DFT results

PBE+rVV10L run on SnTiS₄ [P3m1, No. 156], at 0.5 GPa finished: calculated band gap = 0.30 eV
GW (G0W0 from PBE) run on B20 FeSi (remark: doubtful: the step to a band edge, which was taken from another method's bands, may not hold here) finished: calculated band gap = 0.20 eV; vs observed: band gap = 0.06 eV (ε, B20)
PBE run on La₄PO₄Cl [C2/m, No. 12] (remark: doubtful) finished: hole mass (harmonic mean over directions) = 0.666 m_e
rev-vdW-DF2 run on PtHfSe₄ [P2/m, No. 10], -1.5% biaxial strain in the (100) plane finished: volume = 23.3 Å³/atom
PBE run on CuGa₂ [P-3m1, No. 164], on the lattice of Al2Cu finished: density of states within about 0.2 eV of the Fermi level = 0.280 states/eV per atom, mean Fermi velocity = 10.26 10⁵ m/s, Drude plasma energy (mean over directions) = 8.793 eV, Drude plasma energy (in the basal plane) = 9.687 eV, Drude plasma energy (along c) = 6.653 eV, resistivity times mean free path, ρλ (mean over directions) = 8.319 10⁻¹⁶ Ω m²
GW (G0W0 from PBE) run on cubic perovskite TaNaO₃, -3% uniaxial strain along [001] finished: calculated band gap = 3.44 eV; vs observed: TaNaO3 (perovskite): band gap = 4.0 eV (undoped photocatalyst)
r²SCAN run on MnSe [P6₃/mmc, No. 194] finished: bulk modulus = 67 GPa
PBEsol run on PbSi₄C₅ [P3m1, No. 156] (remark: doubtful: it includes the strain energy of another functional's geometry) finished: formation energy = 0.24 eV/atom
PBEsol run on ZrCrCN [R3m, No. 160] (remark: not the ground state) finished: density of states within about 0.2 eV of the Fermi level = 0.579 states/eV per atom, mean Fermi velocity = 3.005 10⁵ m/s, spin polarisation near the Fermi level = 50.72 %, largest spin moment on one atom = 2.154 μB
r²SCAN run on Fe2Co3Au3 [P4mm] finished: volume = 13.8 Å³/atom
PBE run on ZnAgZrC₂ [I-4m2, No. 119], -0.8% biaxial strain in the (001) plane finished: density of states within about 0.2 eV of the Fermi level = 0.437 states/eV per atom, energy relative to the unstrained cell = 1.462 meV/atom, mean in-plane stress, positive in tension = -1.563 GPa
MACE-MPA-0 (machine-learned potential) run on Sn₂Pb₂Au [Ccc2, No. 37] finished: formation energy = -0.05 eV/atom
optB88-vdW run on SrPCl [I4mm, No. 107] finished: lowest optical phonon at the zone centre (negative if imaginary) = -109.8 cm⁻¹
LDA run on Cr3CuN [P-4m2], on the lattice of Cr3AgN finished: density of states within about 0.4 eV of the Fermi level = 0.845 states/eV per atom, largest spin moment on one atom = 2.510 μB
PBEsol run on CoLa₂P₂Se [P-6m2, No. 187] finished: volume = 29.6 Å³/atom
r²SCAN run on SnCdO₂ [P2₁/m, No. 11], at 8 GPa finished: longest distance from O to its first shell of neighbours = 2.357 Å, change in volume = -10.10 %
PBEsol run on PtCrK₄F₁₂ [R-3m, No. 166], +1.5% biaxial strain in the (0001) plane finished: largest spin moment on one atom = 1.905 μB
revTPSS run on ordered Zr₀.₅Hf₀.₅N [P4/mmm, No. 123] finished: density of states within about 0.2 eV of the Fermi level = 0.316 states/eV per atom, mean Fermi velocity = 9.942 10⁵ m/s
PBE+U run on MgCoGe2O6 [C2/c] finished: lattice constant a = 9.730 Å, lattice constant b = 9.064 Å, lattice constant c = 5.240 Å, β of the conventional cell = 100.7 °
HSE06@PBE run on Al5GaWO12 [P1] finished: calculated band gap = 4.83 eV
MEAM (force field) run on NiFeMn [P3m1, No. 156], -1.5% uniaxial strain along [0001] finished: volume = 11.7 Å³/atom
SCAN run on TiZrPb₂O₆ [P4mm, No. 99], -3% uniaxial strain along [110] (remark: doubtful: it relaxed to a cell whose proportions differ from the given one's by over 8%) finished: volume = 13.5 Å³/atom
SevenNet-l3i5+D3(BJ) (machine-learned potential) run on ordered Zr₀.₂₅Hf₀.₇₅O₂ [C222, No. 21] finished: volume = 14.2 Å³/atom
PBEsol run on NbTiC₂ [R-3m, No. 166] finished: resistivity times mean free path, ρλ (in the basal plane) = 10.08 10⁻¹⁶ Ω m², resistivity times mean free path, ρλ (along c) = 9.801 10⁻¹⁶ Ω m²